Formula & Space group & Case & Theory & Density of states within about 0.4 eV of the Fermi level [states/eV per atom] \\
\hline
Te2V3 & I4/mmm & - & SOGGA & 0.724 \\
LaN2V & P3_1 & substitutional phosphorus on the nitrogen site (P_N), 1 in 18 & DFT-r2SCAN & 0.602 \\